Within LAK, WH in P63/mmc (-1.5% biaxial strain in the (0001) plane) is found to have a mean density of states in a window of roughly ±0.2 eV centred on E_F of 0.327 states/eV per atom, a Fermi-surface average of v_F of 4.949 10⁵ m/s, a strain energy per atom of 8.045 meV atom⁻¹ and a mean in-plane stress σ_∥ (positive = tensile) of -8.368 GPa.
ZrNbAlC in P-6m2 was studied in SCAN+rVV10, where its mean density of states in a window of roughly ±0.2 eV centred on E_F equals 0.376 states/eV per atom.
PdNiO2 in R-3m (-1% biaxial strain in the (0001) plane) was studied in r²SCAN+SOC, where its mean density of states in a window of roughly ±0.2 eV centred on E_F equals 0.572 states/eV per atom, its Fermi-surface average of v_F equals 3.123 10⁵ m/s, its strain energy per atom equals 2.242 meV atom⁻¹ and its mean in-plane stress σ_∥ (positive = tensile) equals -3.481 GPa.
TaAuCo intermetallic in P6₃/mmc, hexagonal was studied in optB88-vdW (remark: doubtful), where its mean density of states in a window of roughly ±0.2 eV centred on E_F equals 0.776 states/eV per atom.
Mg₆LaTi intermetallic in P4/mmm, tetragonal was studied in TPSS (remark: not the ground state), where its mean density of states in a window of roughly ±0.2 eV centred on E_F equals 0.556 states/eV per atom, its degree of spin polarisation around E_F equals 3.09 % and its largest local spin magnetic moment μ_spin equals 1.053 μ_B.
Ru₂Co₂Ni intermetallic in P2/m, monoclinic (-1% biaxial strain parallel to (001)) was studied in rev-vdW-DF2, where its mean density of states in a window of roughly ±0.2 eV centred on E_F equals 1.310 states/eV per atom, its degree of spin polarisation around E_F equals -27.79 % and its largest local spin magnetic moment μ_spin equals 1.698 μ_B.
In₂PSb in R3m, rhombohedral was studied in v2-sregTM, where its mean density of states in a window of roughly ±0.2 eV centred on E_F equals 0.037 states/eV per atom.
Within HSE06, Ba₂Sr₃Pd intermetallic in Immm, orthorhombic (-0.8% biaxial strain parallel to (001)) is found to have a mean density of states in a window of roughly ±0.2 eV centred on E_F of 0.775 states/eV per atom, a strain energy per atom of 0.642 meV atom⁻¹ and a mean in-plane stress σ_∥ (positive = tensile) of -0.253 GPa.
Within r²SCAN, TiWCu intermetallic in P4/nmm, tetragonal (+3.6% (110) biaxial strain, out-of-plane dimension fixed) is found to have a mean density of states in a window of roughly ±0.2 eV centred on E_F of 0.526 states/eV per atom, a direction-averaged ω_p of 4.033 eV, a mean ρ_0 × λ over crystal directions of 13.24 10⁻¹⁶ Ω m², a strain energy per atom of 47.16 meV atom⁻¹ and a mean in-plane stress σ_∥ (positive = tensile) of 13.09 GPa.
Ca₂Ni₃ intermetallic in P-3m1, trigonal was studied in MS2, where its mean density of states in a window of roughly ±0.2 eV centred on E_F equals 0.766 states/eV per atom.
Sr3In4 in Immm was studied in WC (remark: doubtful: it relaxed to a cell whose proportions differ from the given one's by over 8%), where its mean density of states in a window of roughly ±0.2 eV centred on E_F equals 0.461 states/eV per atom.
Within PBEsol, Ca2AgIn in P4/mmm is found to have a mean density of states in a window of roughly ±0.2 eV centred on E_F of 0.673 states/eV per atom, a direction-averaged ω_p of 5.479 eV, an intraband plasma energy for polarisation parallel to the basal plane of 5.762 eV, a c-axis unscreened plasma energy of 4.863 eV, a mean ρ_0 × λ over crystal directions of 12.31 10⁻¹⁶ Ω m² and a basal-plane resistivity scaling figure of merit (ρ_0λ) of 11.97 10⁻¹⁶ Ω m².